First-principles data

Calculations on CdI2-type HfSe<sub>2</sub> (under uniaxial strain of +1.5% in the [0001] direction) with rev-vdW-DF2 yield an average volume per atom of 25 Å^3/atom.

Calculations on ordered BaIn<sub>2.5</sub>Al<sub>1.5</sub> in P-4m2, No. 115 (1 GPa) with GGA-PBEsol yield an average volume per atom of 26 Å^3/atom.

Calculations on Cs<sub>2</sub>NaNF<sub>6</sub> in Fm-3m, No. 225 with r²SCAN yield a CBM effective mass of 1.64 m₀.

With HSEsol, we obtain for RaO in P63mc a calculated direct gap E<sub>g</sub>,dir of 2.726 eV, a G<sub>H</sub> of 5.38 GPa, a Hill Young's modulus E<sub>H</sub> of 15.17 GPa, an E − E<sub>rocksalt</sub> of 45.15 meV atom⁻¹, a Poisson's ratio ν<sub>H</sub> in the Hill approximation of 0.410 and a longitudinal sound speed in the polycrystalline material of 2.194 km s⁻¹.

With DFT-LDA, we obtain for UCoP<sub>2</sub> in P4/nmm, No. 129 (under uniaxial strain of +1% in the [001] direction) (remark: doubtful) a strain energy per atom of 0.884 meV atom⁻¹ and a σ (uniaxial, tension positive) of 0.512 GPa.

With r2SCAN+rVV10, we obtain for C<sub>24</sub>H<sub>10</sub>F<sub>24</sub>N<sub>10</sub>Ir<sub>2</sub> in P-1, No. 2 a bulk elastic modulus of 12 GPa.

With GGA-PBEsol, we obtain for Zr<sub>4</sub>O<sub>2</sub>SbS in P-6m2, No. 187 a second-order elastic constant C<sub>33</sub> of 269.5 GPa, a second-order elastic constant C<sub>44</sub> of 87.36 GPa, a Poisson's ratio ν<sub>H</sub> in the Hill approximation of 0.326, a longitudinal sound speed in the polycrystalline material of 5.748 km s⁻¹, a v<sub>t</sub> (polycrystal) of 2.923 km s⁻¹ and a Θ<sub>D</sub> (elastic) of 389.4 K.

Calculations on Ca<sub>4</sub>N<sub>2</sub>HBr in R-3m, No. 166 with GGA-PBEsol yield a frequency of the lowest Γ-point optical mode (negative values denote imaginary frequencies) of 67.83 cm^-1.

With BEEF-vdW, we obtain for IrCu<sub>4</sub>Ag in P3m1, No. 156 (remark: doubtful: the average over energy may be far from the value at the Fermi level itself, and can even change the other way) an average DOS within approximately ±0.2 eV of the Fermi level of 0.559 states/eV per atom.

Calculations on ordered Mg<sub>0.25</sub>Cd<sub>0.25</sub>Zn<sub>0.5</sub>O in Pm, No. 6 with MACE-MPA-0 (machine-learned potential) (remark: without LO-TO splitting) yield a maximum zone-center phonon frequency (no LO-TO splitting) of 547 cm^-1.

Calculations on AuSi4P2 in C2/m with HSE yield an average volume per atom of 18 Å^3/atom.

With optPBE-vdW, we obtain for CS<sub>2</sub> in C2/c, No. 15 a calculated direct gap E<sub>g</sub>,dir of 2.862 eV.

Calculations on NiRuAl3 in Cmcm with HSE yield an average DOS within approximately ±0.4 eV of the Fermi level of 0.363 states/eV per atom.

Calculations on Na2H4ScO4Cl in P4/nmm with GGA-PBEsol (remark: without LO-TO splitting) yield a maximum zone-center phonon frequency (no LO-TO splitting) of 3497 cm^-1.

With rev-vdW-DF2, we obtain for N in Cmcm, No. 63 (4.5 GPa) an orientationally averaged effective hole mass (harmonic average) of 3.039 m₀.

With evGW0@PBEsol, we obtain for CIn<sub>4</sub>Cl<sub>6</sub>O in R3m, No. 160 (1 GPa) a calculated band gap E<sub>g</sub> of 3.4 eV.

Calculations on YbAsO<sub>4</sub> in I4<sub>1</sub>/amd, No. 141 (under uniaxial strain of +1.5% in the [001] direction) with MS2 yield a CBM effective mass of 0.41 m₀.

With EAM (force field), we obtain for Fe3Co2PdNi6 in Pmm2 a frequency of the lowest Γ-point optical mode (negative values denote imaginary frequencies) of 96.58 cm^-1.

With DFT-LDA, we obtain for VSe in P63/mmc (+2.4% biaxial strain in the (10-10) plane) (remark: not the ground state) a net magnetic moment μ of 1.3 μ_B/atom.

Calculations on cubic Na3SbSe4 in I-43m (at 1.5 GPa) with HSE06@PBE yield a calculated band gap E<sub>g</sub> of 1.7 eV.

With optB86b-vdW, we obtain for 1T-Nb<sub>2</sub>CS<sub>2</sub> (0.5 GPa) an average DOS within approximately ±0.2 eV of the Fermi level of 0.297 states/eV per atom.

Calculations on CdSe in P42/mnm (+4.5% biaxial strain in the (100) plane, other dimensions held) with PET-OMat-S (machine-learned potential) yield a strain energy per atom of 34.25 meV atom⁻¹ and an average of the two in-plane principal stresses (tension taken as positive) of 3.498 GPa.

Calculations on CSe2 in Cmce (at 2 GPa) with r2SCAN+D3(BJ) yield an average volume per atom of 24 Å^3/atom.

Calculations on LaNiNb<sub>2</sub>O<sub>7</sub>F in P4/mmm, No. 123 with r²SCAN yield a ΔE<sub>f</sub> of -2.8 eV per atom.